| Crystal | Symmetry | System | Theory | Remark | Result | measured |
|---|---|---|---|---|---|---|
| tetragonal HgPt5P | P4/mmm | wavelength: 633, thickness: 10 | PBEsol | - | minimum plasma frequency over polarization directions 4.14 eV; plasma frequency anisotropy ω_p,mid/ω_p,max along the principal axes 1; 633 nm reflectivity 63 %; plasmonic quality factor −ε_1/ε_2 at 633 nm 0.18; color coordinate L* 84; a* (redness/greenness) -3 | - |
| orthorhombic InScTe3 | Cmc21 | - | Boltzmann equation in r2SCAN+rVV10 | - | Wigner coherence term as a fraction of the total lattice thermal conductivity at 300 K (r2SCAN, Boltzmann transport) 2.34 %; lowest directional κ_L at 300 K (r2SCAN, phonon BTE) 0.64 W/m-K; average frequency-normalised phonon linewidth at 300 K (Boltzmann transport, r2SCAN) 1.71 %; mean phonon thermal conductivity κ_ph at 300 K calculated using r2SCAN with van der Waals corrections 2.56 W/m-K | - |
| cubic PdSc | Fm-3m | - | r2SCAN | - | ΔE_f -0.61 eV/atom | PdSc (phase not stated): formation enthalpy = -179 kJ/mol (298 K, high temperature calorimetry) |
| Zr6PdZn | Pm-3 | - | r2SCAN | - | mean atomic volume 20.6 Å³ per atom | - |
| hexagonal MnZr6Te2 | P-62m | wavelength: 633, thickness: 10 | r2SCAN | - | minimum plasma frequency over polarization directions 1.59 eV; plasma frequency anisotropy ω_p,mid/ω_p,max along the principal axes 0.43; 633 nm reflectivity 56 %; plasmonic quality factor −ε_1/ε_2 at 633 nm 0.00; color coordinate L* 79; a* (redness/greenness) 0.00 | - |
| NbW2Mo8 | C2/m | (11-2) surface | r2SCAN | - | E_surf 3.44 J/m2 | - |
| zinc-blende BeS | F-43m | - | r2SCAN | - | κ_L along a at 300 K (BTE, r2SCAN) 150.06 W/m-K; κ_lat,b (300 K, BTE, r2SCAN) 150.06 W/m-K; phonon thermal conductivity along the c axis at 300 K from r2SCAN Boltzmann transport calculations 150.06 W/m-K; cutoff MFP giving half of the total lattice thermal conductivity at 300 K by the BTE with the r2SCAN meta-GGA 154.0 nm; κ_L (avg., isotopically pure, 300 K, r2SCAN-BTE) 162.70 W/m-K; relative weight of four-phonon processes in the scattering of heat-conducting phonons at 300 K (r2SCAN Boltzmann transport) 5.2 % | - |
| tetragonal HoRbTe4 | P4/nbm | - | r2SCAN+U | - | bulk modulus B 29 GPa | - |
| (10-10)-oriented hexagonal Mo2Tl3LiO8 surface | P63mc | - | r2SCAN | - | E_surf 0.25 J/m2 | - |
| Al2Ti5C3 MAX phase | - | - | phonons alone in r2SCAN, at 300 K | - | electronic mean free path ℓ at T = 300 K calculated with r²SCAN 12.2 nm | - |
| (131)-oriented orthorhombic CuPdHf4 surface | Cmmm | - | PBEsol | - | work function φ 4.04 eV | - |
| tetragonal Au2BaS2 | I41/amd | - | r2SCAN | - | ΔE_f -1.10 eV/atom | - |
| osarsite (OsAsS) | - | - | a photodiode's simulation (drift-diffusion, with HSE06's gap and AMSET on r2SCAN's bands) | - | bandwidth-efficiency product 0.00 GHz; quantum efficiency at a wavelength of 670 nm 0.00 % | - |
| zircon-type scandium phosphate | - | - | r2SCAN+rVV10 | - | total magnetic moment per atom 0.00 μB per atom | - |
| tetragonal Ni2LaGeAs | P4/nmm | - | r2SCAN | - | theoretical band-gap energy 0.00 eV | - |
| tetragonal BeCu2GeS4 | I-42m | - | HSE06 | without LO-TO splitting | highest-frequency Γ mode without LO–TO splitting 559 cm^-1 | - |